| compound | symmetry | system | theory | remark | ΔHf [eV/atom] |
|---|---|---|---|---|---|
| tetragonal CaCoMnGe2 | I-4m2, #119 | - | r2SCAN meta-GGA | doubtful: it includes the strain energy of another functional's geometry | -0.42 |
| monoclinic Hf2CuGe2 | C2/m, #12 | - | PET-MAD-S 1.6 (machine-learned potential) | - | -0.59 |
| monoclinic Ca2LaYAl4Si4 | C2/m, #12 | - | BEEF-vdW | doubtful: it includes the strain energy of another functional's geometry | -0.45 |
| rhombohedral Sr4Pt2Pd | R-3m, #166 | - | PET-OMat-S (machine-learned potential) | - | -0.66 |
| ZrMoS2Te2 | Cm | sheet, 1 layer | HSE06+D3(BJ) | doubtful: it includes the strain energy of another functional's geometry | -0.69 |
| rhombohedral ZnIn4P4S | R3m, #160 | - | DFT (PBEsol) | - | -0.30 |
| orthorhombic Zr2Pt2SiGe | Pmn2_1, #31 | - | PET-OMat-S (machine-learned potential) | - | -1.08 |
| VSCl | C2/m | sheet, 1 layer | optPBE-vdW | doubtful: it includes the strain energy of another functional's geometry | -1.20 |